| crystal | system | functional | remark | ¹¹⁵In NMR quadrupolar coupling parameter C_Q [MHz] |
|---|---|---|---|---|
| amorphous-phase InGaZnO4 | In atom (bonded to 6 O; 2.54 Å from the defect) at interstitial H (charge +1; as a hydroxyl; nearest metals Zn at 2.3 Å, Zn at 2.4 Å, Zn at 2.5 Å, In at 2.5 Å and In at 2.7 Å) | HSE06 on r2SCAN geometries | such values missed their lab check, which had only other elements; a learned potential made the glass | 156 |